According to DFT (r2SCAN), an O atom (bonded to 1 In and 4 Zn; 3.07 Å from the defect) at an O vacancy (charge +2; the missing O was bonded to 3 In and 1 Zn; nearest metals Zn at 1.7 Å, In at 2.6 Å, In at 2.7 Å, In at 2.8 Å and Zn at 3.2 Å) in amorphous In-Zn oxide (In:Zn = 1:3) (remark: such values missed their lab check; a learned potential made the glass; includes a lasting rearrangement of the glass) has an oxygen-17 quadrupolar coupling C_Q of 1.52 MHz and an EFG tensor asymmetry of 0.60.